Simulation summary

Calculations on a Zn atom (bonded to 4 O at 1.91 to 2.01 Å) in amorphous ternary oxide containing indium and zinc in a mole ratio of 1 to 2 (defect-free, quenched sample 5) with LAK on r2SCAN geometries (remark: such values missed their lab check; a learned potential made the glass) yield a C_Q(⁶⁷Zn) of -18.9 MHz.

Calculations on a Zn atom (bonded to 4 O; 3.11 Å from the defect) at an O vacancy with one H 2.7 Å away (charge -1; as H on metal; the missing O was bonded to 4 Zn; the metals nearest to the vacant site are Zn at 1.6 Å, Zn at 1.7 Å, Zn at 1.7 Å, Zn at 2.8 Å and Zn at 3.1 Å) in amorphous ternary oxide containing indium and zinc in a mole ratio of 1 to 5 with HSE06 on r2SCAN geometries (remark: such values missed their lab check; a learned potential made the glass; metals trap two of the electrons, and in HSE06 such forms are almost never as stable as charge +1) yield a C_Q(⁶⁷Zn) of 14.6 MHz.

Calculations on a Zn atom (bonded to 4 O; 3.23 Å from the defect) at an O vacancy (charge 0; the missing O was bonded to 1 Ga and 3 Zn; nearest metals Ga at 1.4 Å, Zn at 1.6 Å, Zn at 2.2 Å, Zn at 2.3 Å and Zn at 3.2 Å) in amorphous ternary oxide containing gallium and zinc in a mole ratio of 1 to 2 with LAK on r2SCAN geometries (remark: such values missed their lab check; a learned potential made the glass) yield a C_Q(⁶⁷Zn) of 14.3 MHz.

With r2SCAN, we obtain for a Zn atom (neighbours O at 1.89, 1.94 and 2.07 Å; H at 1.66 Å; nearest metal Zn at 2.73 Å; 1.66 Å from the defect) at an O vacancy holding one H (charge +1; as H on metal; the missing O was bonded to 4 Zn; nearest metals Zn at 1.9 Å, Zn at 2.0 Å, Zn at 2.0 Å, Zn at 2.4 Å and Zn at 3.1 Å) in amorphous ternary oxide containing gallium and zinc in a mole ratio of 1 to 5 (remark: such values missed their lab check; a learned potential made the glass) a C_Q(⁶⁷Zn) of 21.5 MHz and a quadrupolar asymmetry of 0.87.